Calculated properties

PBE0-D3(BJ)/SMD//B3LYP-D4 with no outer waters run on aqueous conversion of [Co(SO4)2(H2O)4]⁻ (octahedral, singlet, ligand bound by 2 sulfuryl O) to [Co(SO4)2(H2O)4]⁻ (octahedral, quintet, ligand bound by 2 sulfuryl O), ligand, in any protonation state: sulfate (remark: not checked against measurements) finished: change in standard Gibbs free energy at 25 °C = -1.1 kJ mol⁻¹
LC-ωPBE-D3(BJ)/SMD//B3LYP-D4 with no outer waters run on aqueous conversion of [Pt(C2H6NO)(OH)3(H2O)] (octahedral, singlet, ligand bound by 1 alcohol O and 1 amine N) to [Pt(C2H7NO)(OH)4] (octahedral, singlet, ligand bound by 1 alcohol OH and 1 amine N, protonated at coordinated alcohol O), balanced by liquid water; ligand, in any protonation state: ethanolamine (remark: not checked against measurements) finished: change in standard Gibbs free energy at 25 °C = 8.5 kJ mol⁻¹
LC-ωPBE-D3(BJ)/SMD//B3LYP-D4 with no outer waters run on aqueous conversion of [Hf(HPO4)2(OH)(H2O)2]⁻ (pentagonal bipyramidal, singlet, ligand bound by 4 phosphoryl O, protonated at phosphoryl O ×2) to [Hf(HPO4)(H2PO4)(OH)2(H2O)2]⁻ (pentagonal bipyramidal, singlet, ligand bound by 3 phosphoryl O, protonated at phosphoryl O ×3), balanced by liquid water; ligand, in any protonation state: phosphate (remark: not checked against measurements) finished: change in standard Gibbs free energy at 25 °C = 13.7 kJ mol⁻¹
r2SCAN-D4/SMD//B3LYP-D4 with no outer waters run on aqueous conversion of [Hf(C4H2O4)(OH)2(H2O)5] (dodecahedral, singlet, ligand bound by 1 carboxyl O) to [Hf(C4H2O4)(OH)2(H2O)3] (capped trigonal prismatic, singlet, ligand bound by 2 carboxyl O), balanced by liquid water; ligand, in any protonation state: maleate (remark: not checked against measurements) finished: change in standard Gibbs free energy at 25 °C = -4.8 kJ mol⁻¹
ωB97M-V/SMD//B3LYP-D4 with no outer waters run on aqueous conversion of [Sc(C2HO4)(H2O)5]²⁺ (distorted pentagonal bipyramidal, singlet, ligand bound by 2 carboxyl O, protonated at carboxyl O) to [Sc(C2HO4)(H2O)6]²⁺ (square antiprismatic, singlet, ligand bound by 2 carboxyl O, protonated at carboxyl O), balanced by liquid water; ligand, in any protonation state: oxalate (remark: not checked against measurements) finished: change in standard Gibbs free energy at 25 °C = 9.2 kJ mol⁻¹
ωB97M-V/SMD//B3LYP-D4 with no outer waters run on aqueous conversion of [Zr(C6H5O3)(OH)(H2O)4]²⁺ (pentagonal bipyramidal, singlet, ligand bound by 1 carbonyl O and 1 phenolic O) to [Zr(C6H5O3)(OH)(H2O)5]²⁺ (dodecahedral, singlet, ligand bound by 1 carbonyl O and 1 phenolic O), balanced by liquid water; ligand, in any protonation state: maltolate (remark: not checked against measurements) finished: change in standard Gibbs free energy at 25 °C = 15.7 kJ mol⁻¹
ωB97M-V/SMD//B3LYP-D4 with no outer waters run on aqueous conversion of [BiBr(H2O)7]²⁺ (dodecahedral, singlet) to [BiBr(H2O)5]²⁺ (pentagonal pyramidal, singlet), balanced with H2O(l) (remark: not checked against measurements) finished: change in standard Gibbs free energy at 25 °C = 9.1 kJ mol⁻¹
ωB97M-V/SMD//B3LYP-D4 with 12 explicit outer waters and a learned potential's vibrations run on aqueous conversion of [Bi(C6H4O2)2(H2O)]⁻ (square pyramidal, singlet, ligand bound by 4 phenolic O) to [Bi(C6H4O2)2]⁻ (seesaw, singlet, ligand bound by 4 phenolic O), balanced by liquid water; ligand, in any protonation state: catecholate (remark: not checked against measurements; unsure by about 10 kJ/mol) finished: change in standard Gibbs free energy at 25 °C = 6.0 kJ mol⁻¹
LC-ωPBE-D3(BJ)/SMD//B3LYP-D4 with no outer waters run on the aqueous conversion of [TiO(C9H7NO)(H2O)4]²⁺ (distorted octahedral, singlet, ligand bound by 1 phenolic O, protonated at ring N) to [Ti(C9H7NO)(OH)2(H2O)3]²⁺ (octahedral, singlet, ligand bound by 1 phenolic O, protonated at ring N), balanced by liquid water; ligand, in any protonation state: 8-hydroxyquinolinate (remark: not checked against measurements) finished: change in standard Gibbs free energy at 25 °C = -6.6 kJ mol⁻¹
ωB97M-V/SMD//B3LYP-D4 with 12 explicit outer waters and a learned potential's vibrations run on aqueous conversion of [Cd(C3H2O4)(OH)(H2O)4]⁻ (octahedral, singlet, ligand bound by 1 carboxyl O) to [Cd(C3H2O4)(OH)(H2O)2]⁻ (trigonal bipyramidal, singlet, ligand bound by 2 carboxyl O), balanced by liquid water; ligand, in any protonation state: malonate (remark: not checked against measurements; unsure by about 10 kJ/mol) finished: change in standard Gibbs free energy at 25 °C = 19.0 kJ mol⁻¹
r2SCAN-D4/SMD//B3LYP-D4 with no outer waters run on aqueous conversion of [Co(C3H2O4)(OH)(H2O)3] (octahedral, singlet, ligand bound by 2 carboxyl O) to [Co(C3H2O4)(OH)(H2O)4] (octahedral, singlet, ligand bound by 1 carboxyl O), balanced by liquid water; ligand, in any protonation state: malonate (remark: not checked against measurements) finished: change in standard Gibbs free energy at 25 °C = 27.3 kJ mol⁻¹
LC-ωPBE-D3(BJ)/SMD//B3LYP-D4 with no outer waters run on aqueous conversion of [Fe(C6H6NO6)(H2O)2] (distorted octahedral, sextet, ligand bound by 1 amine N and 3 carboxyl O) to [Fe(C6H6NO6)(H2O)] (trigonal bipyramidal, sextet, ligand bound by 1 amine N and 3 carboxyl O), balanced by liquid water; ligand, in any protonation state: nitrilotriacetate (remark: not checked against measurements) finished: change in standard Gibbs free energy at 25 °C = 8.4 kJ mol⁻¹
PBE0-D3(BJ)/SMD//B3LYP-D4 with no outer waters run on the aqueous conversion of [Ga(C8H4O4)(H2O)4]⁺ (octahedral, singlet, ligand bound by 2 carboxyl O) to [Ga(C8H5O4)(OH)(H2O)4]⁺ (octahedral, singlet, ligand bound by 1 carboxyl O, protonated at carboxyl O), balanced by liquid water; ligand, in any protonation state: phthalate (remark: not checked against measurements) finished: change in standard Gibbs free energy at 25 °C = 4.8 kJ mol⁻¹
r2SCAN-D4/SMD//B3LYP-D4 with no outer waters run on aqueous conversion of [Pb(C2H3O2)2(H2O)] (roughly square pyramidal, singlet, ligand bound by 4 carboxyl O) to [Pb(C2H3O2)2] (pyramidal, with the ion at the apex, singlet, ligand bound by 4 carboxyl O), balanced by liquid water; ligand, in any protonation state: acetate (remark: not checked against measurements) finished: change in standard Gibbs free energy at 25 °C = 3.7 kJ mol⁻¹